compound & symmetry & theory & mixing energy relative to ZnSiAs$_{2}$ and CdSiAs$_{2}$ in the I-42d structure [meV atom⁻¹] \\
\hline
ZnCdSi$_{2}$As$_{4}$ & C2, #5 & PET-OMat-S (machine-learned potential) & 9.867 \\